Computed values

CH₃CH(CH₃)OH on Ir(111) with 2.9 preadsorbed CH₂CHCH₂ per nm², 1.03 nm² cell | rev-vdW-DF2 (remark: the layer rearranges into a higher form than its reference, and a lower one may exist) | shortest bond from adsorbate O to surface Ir 2.32 Å | longest C-C bond length within the adsorbate 1.52 Å | C-O bond length within the adsorbate 1.47 Å